Crystal	Case	Method	Remark	Result
indium gallium oxide (amorphous, 1 In per 5 Ga)	O atom (bonded to 1 In and 2 Ga; 3.86 Å from the defect) at an O vacancy holding two H (charge +2; as one H on metal and a hydroxyl; the missing O was bonded to 1 In and 2 Ga; nearest metals Ga at 1.8 Å, Ga at 1.9 Å, In at 2.3 Å, Ga at 3.1 Å and Ga at 3.3 Å)	r2SCAN meta-GGA	such values missed their lab check; a learned potential made the glass	quadrupole coupling C_Q of ¹⁷O 6.31 MHz; field-gradient asymmetry η 0.26
non-crystalline In–Ga–Zn oxide with [In]:[Ga]:[Zn] = 10:1:1	O atom (bonded to 3 In; 3.05 Å from the defect) at an O vacancy (charge 0; the missing O was bonded to 3 In and 1 Ga; nearest metals Ga at 1.7 Å, In at 1.9 Å, In at 2.4 Å, In at 2.9 Å and In at 3.5 Å)	LAK on r²SCAN geometries	such values missed their lab check; a learned potential made the glass	quadrupole coupling C_Q of ¹⁷O 3.80 MHz
non-crystalline In–Ga–Zn oxide with [In]:[Ga]:[Zn] = 3:1:2	O atom (bonded to 2 In, 1 Ga and 1 Zn; 3.23 Å from the defect) at an O vacancy holding one H (charge -1; as H on metal; the missing O was bonded to 3 In; nearest metals In at 1.9 Å, In at 2.2 Å, In at 2.2 Å, Zn at 3.5 Å and Zn at 3.5 Å)	HSE06 on r²SCAN geometries	such values missed their lab check; a learned potential made the glass; it may ionize in a larger cell; metals trap two of the electrons, and in HSE06 such forms are almost never as stable as charge +1; includes a lasting rearrangement of the glass	quadrupole coupling C_Q of ¹⁷O -2.37 MHz
gallium zinc oxide (amorphous, 1 Ga per 2 Zn)	O atom (bonded to 1 Ga and 3 Zn; to 1 Ga and 2 Zn without the defect; 3.58 Å from the defect) at interstitial H (charge -1; as a hydroxyl; nearest metals Ga at 2.4 Å, Zn at 2.5 Å, Zn at 2.5 Å, Zn at 2.7 Å and Zn at 2.7 Å)	r2SCAN meta-GGA	such values missed their lab check; a learned potential made the glass; metals trap two of the electrons, and in HSE06 such forms are almost never as stable as charge +1; includes a lasting rearrangement of the glass	quadrupole coupling C_Q of ¹⁷O -3.06 MHz; field-gradient asymmetry η 0.40
non-crystalline In–Ga–Zn oxide with [In]:[Ga]:[Zn] = 5:1:3	O atom (bonded to 3 In and 1 Zn; 2.93 Å from the defect) at interstitial H (charge -1; as H on metal; nearest metals Zn at 1.7 Å, In at 1.9 Å, In at 2.7 Å, In at 3.3 Å and Ga at 3.3 Å)	LAK on r²SCAN geometries	such values missed their lab check; a learned potential made the glass; usually not the lowest form at this charge	quadrupole coupling C_Q of ¹⁷O 1.98 MHz
non-crystalline In–Ga–Zn oxide with [In]:[Ga]:[Zn] = 3:2:1	O atom (bonded to 1 In, 1 Ga and 1 Zn; 1.77 Å from the defect) at interstitial H (charge +1; as a hydroxyl; nearest metals Ga at 2.5 Å, In at 2.7 Å, Zn at 2.8 Å, Ga at 3.1 Å and In at 3.1 Å)	LAK on r²SCAN geometries	such values missed their lab check; a learned potential made the glass; includes a lasting rearrangement of the glass	quadrupole coupling C_Q of ¹⁷O 3.60 MHz
non-crystalline In–Ga–Zn oxide with [In]:[Ga]:[Zn] = 1:3:2	O atom (bonded to 2 Ga and 2 Zn; 3.51 Å from the defect) at interstitial H (charge -1; as a hydroxyl; nearest metals Ga at 2.4 Å, Zn at 2.5 Å, In at 2.6 Å, Zn at 2.8 Å and Zn at 2.8 Å)	HSE06 on r²SCAN geometries	such values missed their lab check; a learned potential made the glass; metals trap two of the electrons, and in HSE06 such forms are almost never as stable as charge +1	quadrupole coupling C_Q of ¹⁷O 2.00 MHz
amorphous Ga-Zn oxide (Ga:Zn = 5:1)	O atom (bonded to 3 Ga; 3.62 Å from the defect) at interstitial H (charge -1; as a hydroxyl; nearest metals Ga at 2.5 Å, Ga at 2.5 Å, Ga at 2.5 Å, Zn at 2.6 Å and Ga at 3.2 Å)	r2SCAN meta-GGA	such values missed their lab check; a learned potential made the glass; metals trap two of the electrons	quadrupole coupling C_Q of ¹⁷O 6.18 MHz; field-gradient asymmetry η 0.20
amorphous In2O3 (a-In2O3)	O atom (of a hydroxyl; neighbours In at 2.32 Å (which has 6 O), In at 2.32 Å (5 O), In at 2.38 Å (5 O); H at 0.977 Å; 0.98 Å from the defect) at an O vacancy holding two H (charge +2; as one H on metal and a hydroxyl; the missing O was bonded to 4 In; nearest metals In at 2.1 Å, In at 2.1 Å, In at 2.4 Å, In at 2.6 Å and In at 3.5 Å)	LAK on r²SCAN geometries	such values missed their lab check; a learned potential made the glass	quadrupole coupling C_Q of ¹⁷O -5.77 MHz; field-gradient asymmetry η 0.50
amorphous Ga2O3 (a-Ga2O3)	O atom (bonded to 3 Ga at 1.84 to 2.00 Å) (the lower in coupling of 2 such), quenched structure 8, no defects	LAK on r²SCAN geometries	such values missed their lab check; a learned potential made the glass; the sign means little, as η is near 1	quadrupole coupling C_Q of ¹⁷O 4.90 MHz
non-crystalline In–Ga–Zn oxide with [In]:[Ga]:[Zn] = 1:3:6	O atom (bonded to 2 Ga and 2 Zn; 2.90 Å from the defect) at interstitial H (charge -1; as H on metal; nearest metals Zn at 1.6 Å, In at 2.2 Å, Zn at 2.6 Å, Ga at 2.7 Å and Ga at 3.1 Å)	r2SCAN meta-GGA	such values missed their lab check; a learned potential made the glass; usually not the lowest form at this charge; includes a lasting rearrangement of the glass	quadrupole coupling C_Q of ¹⁷O 4.46 MHz; field-gradient asymmetry η 0.61
amorphous In-Ga-Zn oxide (In:Ga:Zn = 2:3:1)	O atom (bonded to 2 In, 1 Ga and 1 Zn at 1.92 to 2.36 Å), defect-free, quenched sample 6	LAK on r²SCAN geometries	such values missed their lab check; a learned potential made the glass; the sign means little, as η is near 1	quadrupole coupling C_Q of ¹⁷O 1.33 MHz